DFT results

With r²SCAN+rVV10, we obtain for an unsupported 8-cation-layer ZrO2 (112) slab cleaved from the tetragonal P42/nmc phase (indexed on a 3.6 × 3.6 × 5.2 Å cell, with 1 HCl taken up on each face per 37 Å² cell) (remark: not checked against measurements; it may have no barrier to the lower form; sensitive to the arrangement of H; only metastable) an interlayer spacing between cation layers 1 and 2 (numbered from the surface with the higher vacuum level) of 1.680 Å, an interlayer spacing between cation layers 2 and 3 (numbered from the surface with the higher vacuum level) of 1.887 Å, an interlayer spacing between cation layers 3 and 4 (numbered from the surface with the higher vacuum level) of 1.816 Å, an interlayer spacing between cation layers 4 and 5 (numbered from the surface with the higher vacuum level) of 1.812 Å, an interlayer spacing between cation layers 5 and 6 (numbered from the surface with the higher vacuum level) of 1.816 Å and an interlayer spacing between cation layers 6 and 7 (numbered from the surface with the higher vacuum level) of 1.887 Å.

With r²SCAN+rVV10, we obtain for a freestanding (111)-oriented cubic Fm-3m HfO2 thin film with a thickness of 5 cation layers (bare, held to its symmetry) (remark: not checked against measurements; keeps its phase only while its symmetry is held) a cation interlayer distance d_1,2, counted from the surface and averaged over the two sides of the slab of 2.866 Å and a cation interlayer distance d_2,3, counted from the surface and averaged over the two sides of the slab of 2.919 Å.

Calculations on an unsupported 6-cation-layer Hf0.5Zr0.5O2 (010) slab cleaved from the monoclinic P21/c phase (Hf and Zr in alternate planes, at +3% biaxial strain, bare) with r²SCAN+rVV10 (remark: not checked against measurements) yield an interlayer spacing between cation layers 1 and 2 (numbered from the surface with the higher vacuum level) of 2.382 Å, an interlayer spacing between cation layers 2 and 3 (numbered from the surface with the higher vacuum level) of 2.667 Å, an interlayer spacing between cation layers 3 and 4 (numbered from the surface with the higher vacuum level) of 2.553 Å, an interlayer spacing between cation layers 4 and 5 (numbered from the surface with the higher vacuum level) of 2.669 Å and an interlayer spacing between cation layers 5 and 6 (numbered from the surface with the higher vacuum level) of 2.372 Å.

With r²SCAN+rVV10, we obtain for the 4-cation-layer unsupported (112) slab of anatase TiO2 (space group I41/amd) (bare) (remark: not checked against measurements) a cation interlayer distance d_1,2, counted from the surface and averaged over the two sides of the slab of 2.271 Å and a cation interlayer distance d_2,3, counted from the surface and averaged over the two sides of the slab of 2.317 Å.

With r²SCAN+rVV10, we obtain for the 10-cation-layer free-standing (11-20) slab of hexagonal wurtzite ZnO (P63mc) (with 1 × (O replaced by NH) on each face per 29 Å² cell) (remark: not checked against measurements) a cation interlayer distance d_1,2, counted from the surface and averaged over the two sides of the slab of 1.340 Å, a cation interlayer distance d_2,3, counted from the surface and averaged over the two sides of the slab of 1.703 Å, a cation interlayer distance d_3,4, counted from the surface and averaged over the two sides of the slab of 1.574 Å, a cation interlayer distance d_4,5, counted from the surface and averaged over the two sides of the slab of 1.638 Å and a cation interlayer distance d_5,6, counted from the surface and averaged over the two sides of the slab of 1.596 Å.